Computed values

Q: What does HSE06-D3(BJ)//r2SCAN+rVV10 give for the etch step (*Si)SnF3 → *SiF + SnF2(g) (SnF2 leaving; once the site has reacted with 2 F2; Sn in place of the reacting Si atom) on fluorine-passivated Si(100)-2×1 surface with one fluorine atom on each dimer atom (A_cell = 1.18 nm²) (remark: r2SCAN+rVV10 missed its lab check on barriers)?
A: The energy barrier is 0.78 eV and the overall barrier height (greatest energy of any state above any preceding one, desorption steps included) is 1.13 eV.

Q: What does HSE06-D3(BJ)//r2SCAN+rVV10 with a CCSD(T) cluster correction give for the reaction O-H* + InMe3 → O-InMe2* + CH4 (first ligand exchange) on α-cristobalite SiO2(101) with 2.4 OSiMe3 and 2.4 OH per nm² (1.63 nm² cell) (remark: r2SCAN+rVV10 missed its lab check on barriers)?
A: The barrier height ΔE‡ referenced to the adsorbed reactant state is 0.92 eV, the TS energy relative to isolated reactants is 0.19 eV, the reverse barrier from the adsorbed products is 1.60 eV and the overall kinetic barrier (largest E_later − E_earlier over all pairs of states, counting desorption) is 0.92 eV.

Q: What does HSE06-D3(BJ)//r2SCAN+rVV10 give for the reaction I* + H* → HI(g) (recombinative desorption) at the two atoms of one dimer (Ge-I and Ge-H) on Cl/Ge(001)-(2×1), Cl-covered everywhere but the reaction site (in-plane supercell area 2.56 nm²) (remark: r2SCAN+rVV10 missed its lab check on barriers; the saddle covers only part of the step)?
A: The activation barrier is 1.52 eV, the reverse barrier from the adsorbed products is 0.21 eV and the overall kinetic barrier for reaction and desorption (largest cumulative climb between any state and a later one) is 2.36 eV.

Task: estimate the r2SCAN+rVV10 result for the etch step (*N)SiF3 + CF4(g) → *N(CF3) + SiF4(g) (CF4 breaking the last Si-N back bond; once the site has reacted with 2 HF) on amorphous Si3N4 with 4.3 F and 4.3 NH per nm² (at the Si that starts bonded to F at 1.57, F at 1.58, F at 1.58 and N at 1.67 Å, whose 1.67 Å bond breaks, 1.16 nm² cell) (remark: this method missed its lab check on barriers; a structure isn't fully relaxed; its edge-sharing tetrahedra may be unusually reactive; one patch of a glass that a learned potential made; one site of one small amorphous model; the surface is metastable, as it has a lower form).
Answer: ΔE‡ relative to the adsorbed reactants 3.52 eV, TS energy relative to isolated reactants 3.16 eV, reverse barrier from the adsorbed products 4.11 eV and overall barrier height (greatest energy of any state above any preceding one, desorption steps included) 3.52 eV